Simulation summary

At the PBEsol level, the (110) face of ordered Sr0.8Ca0.2Te (I4/mmm, #139) (13.1 Å slab) shows a surface energy per unit area of 0.32 J m-2.